DFT results

With PBEsol, we obtain for a substitutional Si impurity at the B site (Si_B) in a sheet of BSe (1-in-32 replacement) a vacuum work function of 2.94 eV.

With r2SCAN, we obtain for the (001) Co3Pt4Ni2 surface (space group C2/m, no. 12) (15.0 Å slab) a vacuum work function of 4.49 eV.

Calculations on the (010) MgY3Ir3Zn2 surface (space group Amm2, no. 38) (18.3 Å slab) with HSE12s yield a vacuum work function of 2.89 eV.

Calculations on the (100) YNi2SiP surface (space group I4mm, no. 107) (7.7 Å slab) with WC yield a vacuum work function of 4.15 eV.

Calculations on the (001) RhAg8 surface (space group I4/mmm, no. 139) (6.1 Å slab) with PBEsol (remark: doubtful) yield a vacuum work function of 4.57 eV.

Calculations on the (110) surface of V3PN (space group Cmcm) (5.9 Å film) with HISS yield a vacuum work function of 3.87 eV.

With PBEsol, we obtain for the (100) TiPd2Au4 surface (space group C2/m, no. 12) (13.5 Å slab) a vacuum work function of 4.90 eV.

Calculations on a (100)-oriented film of CaMgGa2Al (ca. 11 Å thick, outermost aluminum exchanged for germanium) with PBEsol yield a vacuum work function of 3.84 eV.

With optPBE-vdW, we obtain for the (110) RuIr2Co surface (space group P4/mmm, no. 123) (3.8 Å slab) a vacuum work function of 5.45 eV.

With r2SCAN, we obtain for the (10-10) Ti2ZnN surface (space group P63/mmc, no. 194) (7.8 Å slab) a vacuum work function of 3.97 eV.

With GAM, we obtain for the (001) ScNiAl2 surface (space group Cmcm, no. 63) (16.6 Å slab) a vacuum work function of 3.86 eV.

Calculations on the (101) MgHf4Zn surface (space group P4/mmm, no. 123) (12.2 Å slab) with HSE06 yield a vacuum work function of 3.30 eV.

With HISS, we obtain for a (010)-oriented film of YPt2In (slab thickness of about 9 Å, indexed in the ordered cell, In atoms nearest the surface replaced with Al) a vacuum work function of 3.80 eV.

Calculations on a (100)-oriented film of IrB (ca. 8 Å thick, outermost iridium exchanged for rhodium) with PBEsol yield a vacuum work function of 5.08 eV.

Calculations on the (100) BaAu2InBi surface (space group I-4m2, no. 119) (7.0 Å slab) with HISS+SOC yield a vacuum work function of 3.74 eV.

With PBEsol, we obtain for the (100) surface of NbPt3 (space group Pmmn) (9.1 Å film) a vacuum work function of 5.12 eV.